DFT results

Task: estimate the rev-vdW-DF2 result for the band of the O-H stretch of OH bonded to Si (one mode per cell) at the reacting site after the step O-H* + SiMe3(OMe) → O-SiMe2(OMe)* + CH4 on α-cristobalite SiO2(101) with 4.9 single silanols per nm² (1.6 nm² cell) (remark: the product may have lower forms).
Answer: mean length of the stretching bonds 0.974 Å